We ran r2SCAN on V4In2CN in P-3m1 and found that its bulk modulus is 165 GPa.

We ran r²SCAN+SOC on a neutral zirconium vacancy (VZr) (site 4 of 4) in HfZr5N3 (hafnium zirconium nitride) in Cmmm (simulation box of 36 atoms) and found that its density of states within about 0.4 eV of the Fermi level is 0.537 states/eV per atom.

We ran LDA on the Ni-Cu compound Ni4Cu in C2/m and found that its density of states within about 0.4 eV of the Fermi level is 1.481 states/eV per atom, its spin polarisation near the Fermi level is -52.39 % and its largest spin moment on one atom is 0.564 μB.

We ran r2SCAN on the (11-20) surface of BaVF6 (barium vanadium fluoride) in R-3m (thickness t = 3.7 Å) and found that its surface energy is 0.31 J/m².

We ran PBEsol on Hf2TiMoSi2 (hafnium titanium molybdenum silicide) in P2_1/m and found that its density of states within about 0.4 eV of the Fermi level is 0.643 states/eV per atom, its shear modulus (Hill average) is 98.72 GPa, its Young's modulus (Hill average) is 248.8 GPa, its Poisson's ratio (Hill average) is 0.260, its longitudinal speed of sound in a polycrystal is 5.702 km/s and its transverse speed of sound in a polycrystal is 3.247 km/s.

We ran vdW-DF-C09 on Pt3Cu2Al3 in P4mm and found that its density of states within about 0.4 eV of the Fermi level is 0.374 states/eV per atom.

When silicon at the germanium position (SiGe) in Mn2PtGe (manganese platinum germanide) in P4/mmm (1 of 8 replaced) is calculated with r²SCAN+rVV10 (remark: doubtful: it includes the strain energy of another functional's geometry), the substitution energy is -0.26 eV.

We ran PET-OMat-S (machine-learned potential) on Ti2Co6B (titanium cobalt boride) in Fm-3m and found that its formation energy is -0.39 eV per atom.

We ran HSE06+D3(BJ) on iron at the silicon position (FeSi) in CdI2-type SiS2 in P-3m1 (1 of 9 replaced) and found that its calculated gap between filled and empty levels is 1.425 eV, its net spin moment of the cell is 2 μB and its largest spin moment on one atom is 2.391 μB.

We ran r2SCAN on the Mg-Nb-In compound Mg2NbIn in P4/mmm and found that its density of states within about 0.4 eV of the Fermi level is 0.360 states/eV per atom.

When the (001) surface of CrB4 in Pnnm (8.5 Å film) is calculated with PBEsol+DMFT, the largest lasting moment of a d shell in the paramagnet is 0.857 μB and the largest instantaneous moment of a d shell is 2.019 μB.

When CsAu2F7 (cesium gold fluoride) in C2/c is calculated with HSE06, the calculated band gap is 4.21 eV.

We ran PBEsol on In2GaAlTe4 in C2 and found that its volume is 31.7 Å³ per atom.

When tin at the bismuth position (SnBi) in double perovskite Bi2MnNiO6 in P2_1/c (1 of 8 replaced) is calculated with r²SCAN+rVV10, the substitution energy is 0.06 eV.

We ran PBEsol on a neutral lanthanum antisite on the barium site (LaBa) (12-fold site) in Ba3LaFe2O9 (barium lanthanum iron oxide) in P-3m1 (simulation box of 30 atoms) and found that its mean outward shift of the defect site's first shell of neighbours is -0.059 Å and its largest shift of a host atom is 0.295 Å.

When the (100) surface of KCaBrI2 in P21/m (17.5 Å film) is calculated with PBEsol, the ionization energy is 6.44 eV.

When bismuth at the antimony position (BiSb) in B5P2AsSb2 in C2 (1 of 8 replaced) is calculated with PBEsol (remark: doubtful: the cell isn't fully relaxed), the substitution energy is 1.02 eV.

When a (0001) slab of Mg-Ag-Zn compound MgAg3Zn3 (thickness t ≈ 9 Å (ordered-cell indices), Cu substitution at the outermost Ag sites) is calculated with r2SCAN (remark: doubtful), the density of states within about 0.2 eV of the Fermi level is 0.467 states/eV per atom.

We ran TASK on a free-standing 2D crystal of Bi2OS2 in C2/m (number of layers: 2) and found that its electron affinity is 2.77 eV.

When a neutral mercury vacancy (VHg) in CsNaHgTe2 (cesium sodium mercury telluride) in C2/m (relative to the pure elements, supercell of 30 atoms) is calculated with PBEsol (remark: doubtful: the cell, or its vacuum, may be too small for this result), the formation energy is 1.75 eV.

We ran MACE-MPA-0 (machine-learned potential) on the (11-20) surface of V-Ni-Ga compound VNiGa in P6_3/mmc (thickness t = 6.2 Å) and found that its surface energy is 1.71 J/m².

We ran PBEsol on a neutral selenium vacancy (VSe) (next to 2 Hg and 2 Zn) in HgZn5Se3Te3 in Cm (relative to the pure elements, supercell of 36 atoms) and found that its formation energy is 1.84 eV.

When the Cd5S2Se2Te (010) surface in Cm (thickness t = 6.4 Å) is calculated with HSE06, the calculated band gap is 2.43 eV.

We ran r2SCAN on phosphorus at the arsenic position (PAs) (site 2 of 2) in Ti3Ni4As4 (titanium nickel arsenide) in I-42m (1 of 12 replaced) and found that its lattice constant a is 5.561 Å, its lattice constant c is 11.03 Å, its mean distance from the doped site to its 4 nearest neighbours is 2.325 Å and its change in volume per atom is -0.662 %.